First-principles data

[PBEsol] ZnIr₅W₄ (No. 123), neutral C at an interstitial site (Cᵢ), 40-atom cell, chemical potentials of the pure elements (remark: doubtful): defect formation enthalpy ΔH_f = 1.02 eV
[PBEsol] Al₃Rh₈Mg₄Si (No. 221): G_H = 97.87 GPa, aggregate Young's modulus Y (VRH) = 248.2 GPa, highest zone-center phonon frequency of the computed cell = 387.6 1/cm, isotropic Poisson ratio (VRH) = 0.268, longitudinal sound velocity v_l (polycrystalline) = 6.253 km/s, shear sound speed (polycrystalline) = 3.519 km/s